Simulation summary

Formula & Case & Method & Density of electronic states g(E) within roughly 0.4 eV on either side of the Fermi level [states/eV per atom] & Near-EF spin polarization [%] & Total magnetic moment per cell [μB] & Maximum local spin moment [μB] \\
\hline
Cu2Sb-type MnAlGe & Sn substitutional on Ge (Sn_Ge), doped with 12.5% tin & r2SCAN meta-GGA & 0.370 & 24.72 & 19.23 & 2.765 \\